We ran RPBE on rescaled r²SCAN geometries on an isolated 0.64 nm thick (100) slab of TiN (space group #225) (3 layers of atoms, upper face decorated with ordered fluorine adatoms at an areal density of 5.6 nm⁻²) and found that its density of states at the Fermi energy per conductor atom is 0.357 states/(eV atom).
We ran r2SCAN meta-GGA on an O atom (bonded to 2 In and 1 Ga; 2.73 Å from the defect) at an O vacancy holding two H (charge 0; as two H on metals; the missing O was bonded to 1 In, 1 Ga and 1 Zn; nearest metals Ga at 1.7 Å, Zn at 1.8 Å, In at 2.7 Å, Zn at 2.8 Å and In at 3.5 Å) in low-density a-InGaZnO<sub>4</sub> (ρ = 5.24 g/cm³) (remark: not checked against measurements; a learned potential made the glass; with the core hole its sign may differ) and found that its O 1s binding energy shift without final-state effects, relative to the O average in the defect-free film is 0.04 eV and its initial-state O 1s core-level shift (CLS) from the same atom's binding energy in the pristine structure is 0.17 eV.
We ran LC-ωPBE-D3(BJ)/SMD//B3LYP-D4 with no outer waters on the aqueous conversion of [Co(C2H8N2)(OH)(H2O)2]⁺ (trigonal bipyramidal, quartet, ligand bound by 2 amine N) to [Co(C2H8N2)(OH)(H2O)]⁺ (tetrahedral, quartet, ligand bound by 2 amine N) (balanced by liquid water; ligand, in any protonation state: ethylenediamine) (remark: not checked against measurements) and found that its ΔG⦵ at 25 °C is -3.7 kJ mol⁻¹.
We ran r2SCAN meta-GGA on a Ga atom (bonded to 5 O; to 4 O without the defect; 3.88 Å from the defect) at interstitial H (charge -1; as a hydroxyl; nearest metals In at 2.4 Å, In at 2.5 Å, In at 2.5 Å, In at 2.6 Å and In at 3.1 Å) in amorphous In-Ga-Zn oxide (In:Ga:Zn = 10:1:1) (remark: not checked against measurements; a learned potential made the glass; it may ionize in a larger cell; metals trap two of the electrons, and in HSE06 such forms are almost never as stable as charge +1; includes a lasting rearrangement of the glass; without the cell's charged background, about 0.2 eV higher per unit of positive charge; with the core hole its sign may differ) and found that its Ga 1s binding energy shift without final-state effects, relative to the Ga average in the defect-free film is -0.01 eV and its initial-state Ga 1s core-level shift (CLS) from the same atom's binding energy in the pristine structure is 0.21 eV.
We ran PBEsol on rescaled r²SCAN geometries on a free-standing [111] NW (diameter 0.44 nm) of ZrN (space group #225) (10-atom Zr<sub>5</sub>N<sub>5</sub> repeat unit) (remark: not checked against measurements) and found that its energy ΔE above the bulk crystalline phase (T = 0 K) is 1.982 eV atom⁻¹ and its surface excess energy based on nominal area at 0 K is 2.94 J m-2.
When acetylacetone (enol) adsorbed on Si(100)-(2×1), with one Cl on each dimer atom (coverage 0.85 per nm², intact) is calculated with RPBE-D3//r²SCAN+rVV10 (remark: not checked against measurements), the E<sub>ad</sub> (negative values indicate attraction to the surface) is -0.35 eV.
When WOCl<sub>4</sub> on bare TiO<sub>2</sub> anatase (101) (adsorbed without dissociation, 0.86/nm²) is calculated with r²SCAN+rVV10 (remark: partly dissociated, with a bond stretched by over 18%; at best metastable, as a reacted form is lower in r2SCAN+rVV10), the min. d(Cl–Ti), adsorbate Cl to surface Ti is 2.42 Å, the min. d(W–O), adsorbate W to surface O is 1.91 Å, the maximum change in W–Cl bond length upon adsorption is 0.504 Å and the maximum change in W–O bond length upon adsorption is 0.009 Å.
When an N atom (in C6H18N3Sn; bonded to 2 C and Sn; accepting an H bond from N; one of 3 alike) of the adsorbed product of the step N-H* + Sn(NMe2)4 → N-Sn(NMe2)3* + HNMe2 on β-Si<sub>3</sub>N<sub>4</sub>(0001) (6.0 NH<sub>2</sub>/nm², 6.0 NH/nm²) (0.67 nm⁻² coverage) is calculated with PBEsol ΔSCF on r²SCAN+rVV10 geometries (remark: its lab check passed, but had no case like this; the product may have lower forms), the nitrogen 1s ionisation energy referred to the adsorbate-free surface's vacuum level after calibration against a single measured line is 402.54 eV and the ΔBE(N 1s) vs. the substrate peak is 1.99 eV.
We ran optB88-vdW//rev-vdW-DF2 on *CHNH → *HCN + *H on NiSi<sub>2</sub>(111) (Si-terminated) (remark: the same calculation in rev-vdW-DF2 missed its lab check) and found that its activation barrier relative to the adsorbed reactant is 1.53 eV.
When the reaction Hf(MeCp)2Me(OMe) → C14H19HfO* + H* (by C-H scission; Hf(MeCp)2Me(OMe) = methoxo(methyl)bis(methylcyclopentadienyl)hafnium) at a full inhibitor layer of ethanol (bound by EtOH → C2H5O* + ½ H2; 5.7 per nm²) on bare ruthenium(0001) (in-plane cell area 1.57 nm², pressure of the gas 10 Pa) is calculated with transition-state theory on r²SCAN+rVV10 (remark: not checked against measurements; an unconfirmed saddle; assumes that the H is carried off; with estimated vibrations), the log10 of the net rate per site in s⁻¹ at 150 °C, ignoring competing reactions is -13.9, the log10 of the net rate per site in s⁻¹ at 250 °C, ignoring competing reactions is -12.1 and the log10 of the net rate per site in s⁻¹ at 350 °C, ignoring competing reactions is -10.9.
When bilayer 3R-MoS<sub>2</sub> with stacking sequence AbA-BcB from bottom to top (out-of-plane pressure of 0.5 GPa, stacking labeled bottom to top, anions in uppercase) is calculated with optB86b-vdW (remark: not checked against measurements), the VBM relative to the vacuum level above is -5.666 eV and the conduction band minimum relative to the top vacuum level is -4.423 eV.
When a phosphorus-on-silicon substitution (P<sub>Si</sub>) in hafnon (HfSiO<sub>4</sub>) (charge -2, spin 1/2, about C1 symmetry, nucleus: Hf with 8 O at 2.03 to 2.29 Å, 3.47 Å from the atom with the most spin) is calculated with DD-PBE0 on HSE06 geometries (remark: this charge is never the stable one), the net spin within the atom's Voronoi cell is 0.004 electrons.
We ran HSE06 ΔSCF on r²SCAN+rVV10 geometries on a surface F atom (bonded to H and Al; donating an H bond to Cl; level with the adsorbate-free surface's top heavy atom) beside reacted HCl (split into Cl (on Al) and H (on F)) on AlN(0001) with 3/4 ML of F (1 ML = one per top-layer Al atom) (1.00 nm⁻² coverage) (remark: its lab check passed, but had no case like this; the slab has an unscreened polarization field; the slab's own field lowers the top's lines by roughly 0.55 eV against the substrate's; other products may be lower) and found that its fluorine 1s ionisation energy referred to the adsorbate-free surface's vacuum level after calibration against a single measured line is 693.40 eV.
When the reaction C2H6* → 2 CH3* on Cu(111) is calculated with optB88-vdW//rev-vdW-DF2 (remark: not checked against measurements), the energy of reaction with all species adsorbed separately is 1.27 eV.
We ran RPBE//rev-vdW-DF2 on the reaction MoH2(EtCp)2(g) + 2 NH3(g) → Mo(s) + 6 C2H4(g) + 2 HCN(g) (remark: this method missed its lab check, putting depositions too far uphill) and found that its reaction energy without zero-point or thermal corrections is 4.82 eV, its Gibbs free energy of reaction at 200 °C and 1 bar partial pressure of each gas is 0.25 eV, its Gibbs free energy of reaction at 300 °C and 1 bar partial pressure of each gas is -0.62 eV and its Gibbs free energy of reaction at 400 °C and 1 bar partial pressure of each gas is -1.47 eV.
We ran harmonic transition-state theory on r²SCAN+rVV10//rev-vdW-DF2 on AlClF* → AlCl* + F* on Al/Ni-terminated NiAl(110) (remark: the same calculation in rev-vdW-DF2 missed its lab check on barriers) and found that its log₁₀ of the forward rate constant k<sub>f</sub> (s⁻¹) at 200 °C is 3.4, its log₁₀ of the forward rate constant k<sub>f</sub> (s⁻¹) at 300 °C is 5.1, its log₁₀ of the forward rate constant k<sub>f</sub> (s⁻¹) at 400 °C is 6.3 and its lg(k<sub>rev</sub>/s⁻¹) at 300 °C, site-normalised, unit coverages is 12.1.
When an O atom (bonded to 3 Ga; to 1 In and 2 Ga without the defect; 2.38 Å from the defect) at an O vacancy holding two H (charge +2; as one H on metal and a hydroxyl; the missing O was bonded to 4 Ga; nearest metals Ga at 1.8 Å, Ga at 2.0 Å, Ga at 2.2 Å, Ga at 2.2 Å and Ga at 3.3 Å) in a-In-Ga-O (cation ratio In:Ga = 1:2) is calculated with r2SCAN meta-GGA (remark: not checked against measurements; a learned potential made the glass; without the cell's charged background, about 0.2 eV higher per unit of positive charge; with the core hole its sign may differ), the O 1s binding energy shift without final-state effects, relative to the O average in the defect-free film is 0.25 eV and the initial-state O 1s core-level shift (CLS) from the same atom's binding energy in the pristine structure is 0.21 eV.
We ran HSE06 hybrid DFT on a vacancy of Si in α-quartz SiO2 (space group P3221) (charge -1, spin 1/2, about C1 symmetry, nucleus: Si with 4 O at 1.61 to 1.64 Å, 3.68 Å from the atom with the most spin) (remark: this charge is never the stable one) and found that its net spin within the atom's Voronoi cell is 0.001 electrons and its integrated d spin density inside the atomic PAW sphere is 0.001 electrons.
When a surface W atom (bonded to 10 W, and to 2 O of the adsorbate; 0.1 Å above the adsorbate-free surface's top heavy atom) beside reacted H2O2 (split into 2 × OH (on W)) on bare W(110) (coverage 0.88 per nm²) is calculated with r²SCAN on r²SCAN+rVV10 geometries (remark: other products may be lower), the Bader charge on W in the ground state is 0.34 e and the Bader charge on core-ionised W, counting the hole's positive charge is -0.18 e.
We ran HSE06 hybrid DFT on N occupying the oxygen site in amorphous 2:1:2 In-Ga-Zn oxide (oxygen position formerly bound to gallium (1.80 Å), zinc (1.96 Å) and indium (2.10 Å)) (remark: a learned potential made the glass; not checked against measurements, and a related check on crystals missed; a single hole may be bound too weakly; one site in one model) and found that its effective correlation energy U_eff is 0.68 eV.
We ran PBEsol ΔSCF on r²SCAN geometries on a zirconium-on-silicon substitution (Zr<sub>Si</sub>) in zinc-blende SiGe (an ordered alloy, charge 0, atom: Ge with 3 Si at 2.35 to 2.46 Å and 1 Zr at 2.56 Å, 2.6 Å from the defect) (remark: such values missed their lab check; one k-point can split like atoms by about 0.3 eV) and found that its change in germanium 2p binding energy from its perfect-crystal value is -0.47 eV.
We ran RPBE + defect scattering theory on off-center N_Ti in Ti<sub>5</sub>Si<sub>3</sub> (space group #193) (Ti(4d) site) (remark: not checked against measurements; only the initial slope, as a whole at.% may add far less) and found that its orientationally averaged specific residual resistivity (dilute limit) is 110 μΩ cm per at.%.
We ran transition-state theory on r²SCAN+rVV10 on the reaction Ru(EtCp)2 → C14H17Ru* + H* (by C-H scission, and then H2O leaves to the gas; Ru(EtCp)2 = bis(ethylcyclopentadienyl)ruthenium) at a full inhibitor layer of ethanol (bound by EtOH + OH* → C2H5O* + H2O; 5.6 per nm²), less one molecule per cell, on Cu<sub>2</sub>O(100) model of the Cu native oxide, with 5.6 bridging OH sites per nm² (in-plane cell area 1.43 nm², pressure of the gas 10 Pa) (remark: not checked against measurements; from a constrained structure, not a true saddle; the highest top is that of the by-product's leaving; with estimated vibrations) and found that its log10 of the net rate per site in s⁻¹ at 150 °C, ignoring competing reactions is -13.1, its log10 of the net rate per site in s⁻¹ at 250 °C, ignoring competing reactions is -10.7 and its log10 of the net rate per site in s⁻¹ at 350 °C, ignoring competing reactions is -9.0.
We ran r²SCAN+rVV10//rev-vdW-DF2 on decomposition of surface-bound CH<sub>3</sub>C(CH)OH to CH<sub>3</sub>C(C)OH* and H* on Ru/Si-terminated CsCl-type RuSi (110) (remark: the same calculation in rev-vdW-DF2 missed its lab check) and found that its activation barrier relative to the adsorbed reactant is 0.24 eV.
When an As atom (bonded to 1 Al at 2.44 Å, 1 As at 2.49 Å, 1 Ga at 2.59 Å and 1 In at 2.70 Å; 4.8 Å from the defect's centre; 1.1 Å into the In0.5Ga0.5As from the interface) at a regular As-As bond with added H (charge +1; 1.4 Å into the In0.5Ga0.5As from the interface) in a stack of Al<sub>2</sub>O<sub>3</sub> on arsenic-terminated (001) In<sub>0.5</sub>Ga<sub>0.5</sub>As is calculated with HSE06 hybrid DFT (remark: one small model of the interface; the alloy is an ordered stand-in), the ground-state As partial charge from intrinsic atomic orbitals is -0.14 e.
When the reaction Sn (adatom) + Si (top layer) → Sn (top layer) + Si (adatom) (an adatom's exchange into the top layer) on clean Si(001)-(2×1) surface (surface supercell of 2.36 nm²) is calculated with transition-state theory on RPBE//r²SCAN+rVV10 (remark: not checked against measurements; a bare dimer is flat rather than buckled in some state; a structure isn't fully relaxed; its electronic state is in doubt), the lg(k/s⁻¹) at 400 °C is 3.8, the lg(k/s⁻¹) at 600 °C is 5.9, the lg(k/s⁻¹) at 800 °C is 7.2 and the lg(k/s⁻¹) at 1000 °C is 8.1.
When an O atom (in Cl2MoO; bonded to Mo, and to 2 Co of the surface) of reacted MoOCl4 (split into Cl2MoO (on Co) and 2 × Cl (on Co)) on bare Co(0001) (coverage 1.19 per nm²) is calculated with RPBE ΔSCF on r²SCAN+rVV10 geometries (remark: its lab check passed, but had no case like this; other products may be lower), the Fermi-referenced O 1s XPS binding energy calibrated to a single measured peak is 530.69 eV.
We ran rev-vdW-DF2 on r²SCAN+rVV10 geometries on one H2 molecule in a-SiC:H (42 at.% H, Si<sub>40</sub>C<sub>44</sub>H<sub>60</sub>) (most favorable site in one cell, center to nearest glass atom 2.74 Å before insertion, shortest contact after insertion 2.60 Å for H–H) (remark: not checked against measurements; the glass is a bond-switching model) and found that its energy of solution from the gas phase (negative if energetically favourable) is -0.17 eV.
We ran RPBE ΔSCF on r²SCAN+rVV10 geometries on a C atom (in CO; bonded to O, and to 2 Si and Ti of the surface) of reacted CoCp(CO)2 (split into C5H5Co (on Si and Ti), CO (on Ti) and CO (on Si and Ti)) on clean C54-TiSi<sub>2</sub>(001) (0.64 nm⁻² coverage) (remark: not checked against measurements; the thin slab distorts; the surface is metastable, as it has a lower form; other products may be lower) and found that its shift in carbon 1s binding energy from that of carbon bonded to oxygen and cobalt in dicarbonyl(cyclopentadienyl)cobalt vapour, once the work function of the surface without the adsorbate is added is -5.04 eV.
We ran HSE06-D3(BJ) on r²SCAN+rVV10 geometries on a parallel bilayer of MgCl2 on H-MoTe2 sliding from AbA BcA to AbA CaB stacking (atomic planes listed from the bottom, A/B/C for anions, layers strained to share one in-plane unit cell) (remark: not checked against measurements) and found that its change in the vacuum-to-vacuum electric potential difference, top minus bottom is -0.9 mV and its reversible 2D polarisation P<sub>⊥</sub> (half the absolute change in perpendicular dipole moment per unit area) is 0.004 pC/m.
We ran PBEsol on HSE06 geometries on the vacancy–hydrogen complex (v<sub>As</sub>–H<sub>i</sub>) in GaAs (charge -1, spin 1/2, about C1 symmetry, nucleus: H with 1 Ga at 1.58 Å, part of the defect, 2.56 Å from the atom with the most spin) (remark: this charge is never the stable one) and found that its isotropic component of the ¹H hyperfine tensor is 8.61 MHz, its ¹H dipolar hyperfine coupling T (A∥ = a<sub>iso</sub> + 2T) is 4.04 MHz and its net spin within the atom's Voronoi cell is 0.061 electrons.
When a Zn atom (bonded to 4 O; 3.08 Å from the defect) at an O vacancy holding two H (charge +2; as one H on metal and a hydroxyl; the missing O was bonded to 3 In and 1 Zn; nearest metals Zn at 2.1 Å, In at 2.1 Å, In at 2.2 Å, In at 2.7 Å and Zn at 2.8 Å) in a-In-Zn-O (cation ratio In:Zn = 1:3) is calculated with r2SCAN meta-GGA (remark: not checked against measurements; a learned potential made the glass; without the cell's charged background, about 0.2 eV higher per unit of positive charge; with the core hole its sign may differ), the Zn 1s binding energy shift without final-state effects, relative to the Zn average in the defect-free film is 0.08 eV and the initial-state Zn 1s core-level shift (CLS) from the same atom's binding energy in the pristine structure is 0.06 eV.